Computed values

Crystal & Symmetry & Functional & Remark & Result & measured \\
\hline
rhombohedral O$_{3}$Sc$_{2}$ & #148 & DD-r2SCANH & - & calculated lowest direct bandgap 7.013 eV & O3Sc2 (cubic, Ia-3): band gap = 6.0 eV \\
trigonal Cd$_{2}$Mg$_{2}$SeTe$_{3}$ & #156 & PET-OMat-S (machine-learned potential) & - & elastic tensor component C$_{44}$ 11.49 GPa; VRH Poisson's ratio 0.336; polycrystalline P-wave velocity 3.443 km s⁻¹; isotropic aggregate V$_{S}$ 1.711 km s⁻¹; θ$_{D}$ from elastic constants 177.3 K & - \\
orthorhombic Al$_{2}$Ni & #71 & HSE & - & volume 14.3 A^3/atom & - \\
tetragonal AuRuSnTi & #119 & GGA-PBEsol & - & volume 16.2 A^3/atom & - \\
anatase (O$_{2}$Ti) & - & HISS & - & calculated band-gap energy 4.39 eV & band gap = 3.2 eV (anatase, bulk value) \\
cubic Fe$_{2}$W & #227 & SevenNet-l3i5 (machine-learned potential) & without LO-TO splitting & highest-frequency Γ mode without LO–TO splitting 343 1/cm & - \\
hexagonal GeRuTi & #187 & GGA-PBEsol & - & volume 14.7 A^3/atom & - \\
TaNb5N10 & Cm & PET-OMat-S (machine-learned potential) & - & E$_{f}$ -0.86 eV atom⁻¹ & - \\